* (OH + H)/Si0.5Ge0.5(100) (one Si–OH and one Ge–H per dimer, alternate sides of the row), etch step (*Ge)(*GeH)(*Si)Si(OH) + HCl(g) → (*GeH)(*Si)SiCl(OH) + *GeH (HCl breaking the Si-Ge back bond), at the Si that starts bonded to O at 1.66, Si at 2.36, Ge at 2.39 and Ge at 2.47 Å, whose 2.39 Å bond breaks, 1.22 nm² cell: r2SCAN+rVV10 (remark: one random arrangement of the alloy) zero-point correction to the adsorption energy before reaction 0.06 eV, zero-point correction to the reaction energy (from the separated reactants to the product) 0.06 eV